Simulation summary

At the r²SCAN+rVV10 level, the (103) Ag2HgSe4Si surface in I-42m (top layer Ag, then Se, from the bulk band edges) shows an electron affinity of 5.2 eV.
At the DFT (r2SCAN) level, the (110) surface of Ca3Ru2O7 in Cmc21 (ending in O (out of CaO) over Ca (out of CaO) and O) shows a specific surface energy of 1.4 J m-2.
According to DD-RSH-CAM, a H interstitial in Sc2Se2Te in Immm has a trap level Et − Ev (-1/+1) of 1.23 eV and a trap depth Ec − Et (-1/+1) of 0.29 eV.
At the r²SCAN+rVV10 with HSE06 band edges level, a Nd-on-Mg substitution in wurtzite MgTe (remark: further charges may be stable) shows a number of unpaired electrons outside 4f shells in charge state +1 of 0.00 and a number of unpaired electrons outside 4f shells in charge state 0 of 1.